DFT results

ZrN(10-10) surface (P63/mmc, hexagonal), 8.2 Å film
functional: r²SCAN
workfunction: 3.57 eV
expt.: ZrN (Fm-3m): work function = 3.9 eV

Be2MnCo(110) surface (Fm-3m, cubic), 7.4 Å film
functional: optB88-vdW
workfunction: 5.08 eV

orthorhombic PtSi(010) surface, 5.4 Å film
functional: GGA-PBEsol
workfunction: 4.87 eV
expt.: PtSi (Pnma): work function = 5.4 eV (300 K)

Mg2Cd(001) surface (Cmcm, orthorhombic), 7.6 Å film
functional: GGA-PBE
workfunction: 3.85 eV

tetragonal WSi2(001) surface (I4/mmm, tetragonal), 15.7 Å film
functional: GGA-PBEsol
workfunction: 4.55 eV
expt.: WSi2 (I4/mmm): work function = 4.62 eV

TiNi2Al (Fm-3m), (110) surface, 6.3 Å film
functional: GGA-PBE
workfunction: 4.17 eV

GeBi2Te4, Cd atom occupying a Bi lattice site (Cd_Bi) in a sheet, under +1% of biaxial strain in its plane, 1 in 8
functional: r²SCAN
remark: doubtful: the k-mesh, or the interpolation on it, may be too coarse
workfunction: 5.55 eV

TiAs(11-20) surface (P63/mmc, hexagonal), 9.0 Å film
functional: r²SCAN
workfunction: 4.25 eV

NiIn4(110) surface (Ccce, orthorhombic), 10.9 Å film
functional: r²SCAN
workfunction: 4.00 eV

PdNiGeSi(100) surface (Pmn21, orthorhombic), 8.4 Å film
functional: GGA-PBE
workfunction: 4.59 eV

GeSb2Te4, neutral Sb monovacancy (V_Sb) (site 2 of 2) in a sheet, 28-atom cell
functional: r²SCAN
remark: doubtful
workfunction: 5.28 eV

clinocervantite (SbO2), (001) facet, 9.1 Å film
functional: PBE+D3(BJ)
workfunction: 5.08 eV

MoFe2B4(001) surface (Immm, orthorhombic), 18.8 Å film
functional: GGA-PBEsol
workfunction: 4.68 eV

L11 NiCu(11-20) surface, 3.7 Å film
functional: GGA-PBEsol
workfunction: 4.55 eV

Ta4NbC5(100) surface (C2/m, monoclinic), 18.3 Å film
functional: vdW-DF-C09
workfunction: 4.06 eV

Sn2SSe2Te (Pm), sheet, 2 layers
functional: rev-vdW-DF2
remark: doubtful
workfunction: 5.60 eV

KCrS2 (R-3m), (11-20) surface, 3.6 Å film
functional: r²SCAN
workfunction: 3.46 eV

TaWN2(11-20) surface (P-6m2, hexagonal), 7.3 Å film
functional: r²SCAN
workfunction: 4.67 eV

NbW4 (R-3m), (0001) surface, 13.9 Å film
functional: GGA-PBE
workfunction: 4.17 eV

C38-type MnAlGe(100) surface, 7.7 Å film
functional: GGA-PBEsol
workfunction: 4.64 eV

FeSi-type RuSi(001) surface, 7.0 Å film
functional: LAK
workfunction: 4.64 eV

Ti2NO(11-20) surface (R-3m, rhombohedral), 6.0 Å film
functional: GGA-PBE
workfunction: 2.94 eV

β-FeB(001) surface (Pnma, orthorhombic), 8.0 Å film
functional: LDA
workfunction: 4.89 eV
expt.: FeB (Pnma): work function = 3.6 eV

Ta2VC3(001) surface (Immm, orthorhombic), 4.6 Å film
functional: GGA-PBEsol
workfunction: 4.27 eV